Compound	Case	Functional	Remark	Lower-bound log10 uptake selectivity (rate on H-terminated Si over rate on SiO2) at 400 °C	Lower-bound log10 uptake selectivity (rate on H-terminated Si over rate on SiO2) at 500 °C	Lower-bound log10 uptake selectivity (rate on H-terminated Si over rate on SiO2) at 600 °C	Upper limit of the log10 uptake rate ratio, H-terminated Si vs. SiO2, at 400 °C	Upper limit of the log10 uptake rate ratio, H-terminated Si vs. SiO2, at 500 °C	Upper limit of the log10 uptake rate ratio, H-terminated Si vs. SiO2, at 600 °C
Si(100)-(2×1) with H-Si-Si-H dimers versus OH-terminated amorphous SiO2 (4.1 groups/nm²)	initial uptake of SiCl4 with no inhibitor, precursor gas at 10 Pa	transition-state theory on r2SCAN+rVV10 (no better than guessing on published processes)	this method missed its lab check on sticking probabilities; first steps on ideal surfaces, not a film's selectivity; one patch of a glass that a learned potential made; the limits are for a further step that takes 1 s or no time; the reference surface relaxed to a lower form; the slab has a lower form; this approach missed its lab check on selectivity; uptake on H-terminated Si may be too high	-8.1	-6.9	-6.0	-5.7	-4.9	-4.2